Simulation summary

Compound  Symmetry  Case  Functional  Lattice constant a [Å]  Lattice constant c [Å]  Density [g/cm³]  Mean distance to the nearest neighbour [Å]
InPd3Sn2  P6/mmm, #191  60% unlike-species pairs, P6/mmm ordering  r2SCAN  5.655  4.437  9.074  2.767